Y2Ni4CuP3 in P-4m2, neutral P vacancy (5-fold site), 40-atom cell, from the pure elements / DFT-HSE06 (remark: doubtful: it includes the strain energy of another functional's geometry) / defect formation energy: 2.81 eV
Mn2Rh6B in Fm-3m, neutral B vacancy, 36-atom cell, from the pure elements / DFT-PBEsol / defect formation energy: 0.90 eV
InAl3P2Sb2 in P3m1, neutral Al vacancy (next to 4 Sb), 32-atom cell, from the pure elements / TM (remark: doubtful) / defect formation energy: 1.66 eV
Sc3Cu4Si2 in P-62m, neutral Cu-on-Si antisite, 27-atom cell, from the pure elements / DFT-HSE06 (remark: doubtful: it includes the strain energy of another functional's geometry) / defect formation energy: 2.00 eV
AgInS2 in R3m, neutral Ag interstitial, 28-atom cell, from the pure elements / optB88-vdW (remark: doubtful: it includes the strain energy of another functional's geometry) / defect formation energy: 0.26 eV
NaSrLaF6 in P3, neutral H interstitial defect, 27-atom cell, from the pure elements / DFT-HSE06 (remark: doubtful: it includes the strain energy of another functional's geometry) / defect formation energy: 2.75 eV
Ti5Ga3 in C2/c, neutral Ti vacancy (6-fold site), 32-atom cell, Ga-rich / DFT-HSE06 (remark: doubtful: it includes the strain energy of another functional's geometry) / defect formation energy: 1.21 eV
Y5RhAu4 in P4/mmm, neutral Y vacancy (site 2 of 3), 40-atom cell, from the pure elements / DFT-HSE06 (remark: doubtful: it includes the strain energy of another functional's geometry) / defect formation energy: 2.59 eV
YSc6GaN8 in Pmm2, neutral Y antisite on the Sc site (site 5 of 6), 32-atom cell, from the pure elements / DFT-HSE06 (remark: doubtful: it includes the strain energy of another functional's geometry) / defect formation energy: 1.10 eV
Pt3Ag5 in P4/mmm, neutral Ag vacancy (site 1 of 3), 32-atom cell, Pt-rich / PET-MAD-S 1.6 (machine-learned potential) / defect formation energy: 0.80 eV
MgMnAu14 in P4/mmm, neutral Mg antisite on the Au site (site 2 of 5), 32-atom cell, from the pure elements / DFT-r2SCAN / defect formation energy: -1.46 eV
Sn4S3Se4Te in R3m, neutral Te-on-Sn antisite (next to 3 S and 3 Se), 24-atom cell, from the pure elements / r2SCAN+SOC (remark: doubtful: it includes the strain energy of another functional's geometry) / defect formation energy: 1.61 eV